First-principles data

gas-phase reaction BiH3 + H2O → BiH2(OH) + H2 by CCSD(T)//PBE0-D3(BJ) (remark: not checked against measurements; the barrier from the reactants' complex may be much higher) → activation enthalpy at 298 K (one step, from separated reactants) 165.6 kJ/mol
the gas-phase reaction Zr(NMe2)3(OEt) → Zr(NMe2)3(OH) + C2H4 by PBE0-D3(BJ) (remark: not checked against measurements) → activation enthalpy at 298 K (one step) 272.4 kJ/mol, activation entropy at 298 K and 1 bar (one step) -5 J/(mol K)
homogeneous gas reaction MoO$_2$Cl$_2$ + SiH$_4$ → MoO(SiH$_3$)(OH)Cl$_2$ (addition route) by r2SCAN-D4//ωB97X-D3(BJ) (remark: not checked against measurements) → activation enthalpy at 298 K (from separated reactants, singlet path) 166.4 kJ/mol
gas-phase reaction TaI5 + H2O → TaI4(OH) + HI by r2SCAN-D4//PBE0-D3(BJ) (remark: not checked against measurements; the barrier from the reactants' complex may be much higher) → activation enthalpy at 298 K (one step, from separated reactants) 3.4 kJ/mol